Computed values

We ran SevenNet-l3i5 (machine-learned potential) on CaF2-type NiSi2 ((111) biaxial strain, ε∥ = +2%, ε⊥ = 0) and found that its wavenumber of the lowest-lying optical phonon at the Brillouin zone centre (negative if imaginary) is 222.2 cm-1.
When MgH2TeO5 (C2/c) is calculated with r²SCAN, the wavenumber of the lowest-lying optical phonon at the Brillouin zone centre (negative if imaginary) is 55.46 cm-1.
When CuAu-ordered InGaSb2 is calculated with r²SCAN, the wavenumber of the lowest-lying optical phonon at the Brillouin zone centre (negative if imaginary) is 44.65 cm-1.
When L10 TiGa (+2.4% isotropic strain within the (001) plane) is calculated with r²SCAN, the wavenumber of the lowest-lying optical phonon at the Brillouin zone centre (negative if imaginary) is 202.5 cm-1.
We ran Stillinger-Weber (force field) on CdZnSeTe (P3m1) (+1.6% uniaxial strain along [11-20]) and found that its wavenumber of the lowest-lying optical phonon at the Brillouin zone centre (negative if imaginary) is 68.52 cm-1.
We ran PET-MAD-S 1.6 (machine-learned potential) on TaNbC2 (P-6) (lattice parameters set to TaNbN2 values) and found that its wavenumber of the lowest-lying optical phonon at the Brillouin zone centre (negative if imaginary) is 139.9 cm-1.
We ran PET-MAD-S 1.6 (machine-learned potential) on Te2MoO9 (P4/mmm) and found that its wavenumber of the lowest-lying optical phonon at the Brillouin zone centre (negative if imaginary) is -354.8 cm-1.
We ran SevenNet-l3i5 (machine-learned potential) on rhombohedral Bi (R-3m) (at 3 GPa) and found that its wavenumber of the lowest-lying optical phonon at the Brillouin zone centre (negative if imaginary) is 62.35 cm-1.
When AgIrCo2 (P4/mmm) is calculated with GGA-PBEsol, the wavenumber of the lowest-lying optical phonon at the Brillouin zone centre (negative if imaginary) is 105.8 cm-1.
When AsGa2Al5N8 (P-42m) is calculated with PET-MAD-S 1.6 (machine-learned potential), the wavenumber of the lowest-lying optical phonon at the Brillouin zone centre (negative if imaginary) is -197.2 cm-1.
We ran GGA-PBE on HgZnSeTe (R3m) (+2.4% biaxial strain in the (0001) plane, other dimensions held) and found that its wavenumber of the lowest-lying optical phonon at the Brillouin zone centre (negative if imaginary) is 30.30 cm-1.
We ran PET-MAD-S 1.6 (machine-learned potential) on Li2S (Fm-3m) (lattice parameters set to Li2Se values) and found that its wavenumber of the lowest-lying optical phonon at the Brillouin zone centre (negative if imaginary) is 238.4 cm-1.